{"formula": "reaction Ru(C6H6)* → Ru(cyclo[CCHCHCHCHCH])* + H* on Ru(10-11)", "xc": "r2SCAN+rVV10//rev-vdW-DF2", "remark": "the same calculation in rev-vdW-DF2 missed its lab check", "energy barrier for the surface reaction from the adsorbed initial state [eV]": 0.80}
{"formula": "the reaction Zn(acac)* → Zn* + acac* on Ir(111)", "case": "acac: acetylacetonate", "xc": "r2SCAN+rVV10//rev-vdW-DF2", "remark": "the same calculation in rev-vdW-DF2 missed its lab check", "energy barrier for the surface reaction from the adsorbed initial state [eV]": 0.76}
{"formula": "C–C scission C2(a) → 2 C(a) on the Mo(110) slab", "xc": "RPBE//rev-vdW-DF2", "energy barrier for the surface reaction from the adsorbed initial state [eV]": 1.74}
{"formula": "the reaction CH3CHNH* → CH3CNH* + H* on Rh(111)", "xc": "r2SCAN+rVV10//rev-vdW-DF2", "remark": "the same calculation in rev-vdW-DF2 missed its lab check; the slab's lower magnetic state isn't used", "energy barrier for the surface reaction from the adsorbed initial state [eV]": 0.32, "E_a,app (from the gas-phase reactant) [eV]": -1.56}
{"formula": "the reaction CH3C(O)CHC(CH2)O* → CH3CCHC(CH2)O* + O* on Ni/Si-terminated NiSi(111)", "xc": "RPBE//rev-vdW-DF2", "remark": "the barrier may be far too high, as the path may not begin at the reactant's lowest pose", "energy barrier for the surface reaction from the adsorbed initial state [eV]": 0.93}
{"formula": "the reaction CHCHCHCH* → CHCHCHC* + H* on Si-terminated tetragonal MoSi2(112)", "xc": "RPBE//rev-vdW-DF2", "energy barrier for the surface reaction from the adsorbed initial state [eV]": 0.81}
{"formula": "the reaction acac* → CH3C(CH)O* + CH3CO* on Si-terminated CoSi2(111)", "case": "acac: acetylacetonate", "xc": "optB88-vdW//rev-vdW-DF2", "remark": "the same calculation in rev-vdW-DF2 missed its lab check", "energy barrier for the surface reaction from the adsorbed initial state [eV]": 0.71}